Q: What does r2SCAN give for TlPb2OsO6 (space group P21/c)?
A: The atomic volume is 16 Å³ per atom.

Q: What does r2SCAN+rVV10 give for Bi₂IrBa₆ (space group P2₁/c)?
A: The atomic volume is 45 Å³ per atom.